r2SCAN on r2SCAN+rVV10 geometries gives an N atom (in C2H6N; bonded to 2 C, and to Ge of the surface) of the adsorbed product of the step SiMe3(NMe2) → SiMe3* + NMe2* on Ge(100)-p(2×2) (clean, buckled dimers) (adsorbed at an areal density of 0.78/nm²) (remark: the product may have lower forms) a Bader charge of N (ground state) of -1.25 e, a Bader charge of N (with the core hole, counting its charge) of -1.19 e and an adsorbate's gain of Bader electrons with the core hole (which overstates the charge transfer) of 0.32.